DFT results

With HSE06, we obtain for VNbO4 (space group P21/m) (+4.5% shear strain between [001] and [100]) a highest spin magnetic moment among all atomic sites of 1.726 μ_B.
With rVV10, we obtain for C22H12N2O2S (space group P-1) (at 3 GPa) (remark: doubtful: the cell may not be fully relaxed) a me* of 3.93 m_e.
Measurements on unstrained ZnSnP2 (I-42d) find a band gap of 1.45 eV (298 K). Calculations on chalcopyrite ZnSnP2 (space group I-42d) (+1% biaxial strain in the (001) plane) with HSE06 yield a computed Eg^dir of 1.613 eV, a median photon energy hν for optical transitions of 4.993 eV, an E(ε) − E(0) of 1.490 meV/atom and a ⟨σ∥⟩ (tension positive) of 1.089 GPa.
With SCAN+rVV10, we obtain for Sr3RuFe2Se9 (space group P-3m1) (remark: doubtful: it includes the strain energy of another functional's geometry) a formation energy of -0.77 eV atom⁻¹.
With HSE03+SOC, we obtain for Au2InSn4 (space group R-3m) a volume of 25.7 Å³ per atom.
With HSE06, we obtain for MgGaScSe2STe (space group P1) a computed Eg^dir of 2.437 eV and a directionally averaged hole effective mass (harmonic mean) of 1.002 m_e.
With r2SCAN, we obtain for Ga3BNAs3 (space group Cm) a formation energy of -0.15 eV atom⁻¹.
With r2SCAN, we obtain for ZnGeSi2N4 (space group I-4) a N(E) within ~0.2 eV of EF of 0.080 states/eV per atom.